At the optB86b-vdW level, CsRh4Pd4Zn2As4 in P4/mmm shows a calculated band gap of 0.00 eV.
According to r2SCAN+U, trigonal Bi₂NiO₆ in #149 has a shear modulus of 58 GPa and a Young's modulus of 152 GPa.
According to r2SCAN meta-GGA, triclinic Cu₂Mo₄O₁₃ in #2 has a shear modulus of 29 GPa and a Young's modulus of 75 GPa.
At the r2SCAN meta-GGA level, the (01-1) surface of SrPbIn2Ge8N14 in P1 shows a surface energy of 1.59 J/m2.